Compound; Space group; Theory; Remark; Computed SOC-corrected band gap [eV]
SnCrSe3; R-3; r2SCAN; -; 0.00
Sb2Te; Cmcm; HSE06; -; 0.00
PdY5Sb2; Pnma; r2SCAN+rVV10; -; 0.00
SnAlGa2; R-3m; r2SCAN; -; 0.00
Tm3PmLi4Te8; R-3m; HSE06; 4f levels left out; 1.26
Ga3PtZr2; Fmmm; r2SCAN; -; 0.00
Au2MgSr6; Immm; r2SCAN; -; 0.00
Bi3Pd4; I4/mmm; r2SCAN; -; 0.00